{"compound": "ordered Ta2.5Nb0.5Si2", "space_group": "P4/m, no. 83", "method": "rSCAN", "remark": "doubtful: it includes the strain energy of another functional's geometry", "formation energy referenced to the P4/mbm phases of Nb3Si2 and Ta3Si2 [meV per atom]": 10.16}